r2SCAN+rVV10 predicts that the (0001) face of hexagonal La2O3, initially bare, after each of 0.8 O per nm² is replaced by 2 F (1.20 nm² surface cell) (remark: from a provisional projection) has an average F–La ICOHP of added F bonded to 3 La of -2.39 eV and an average covalent bond order ICOBI between F and La for newly added F bonded to 3 La of 0.28.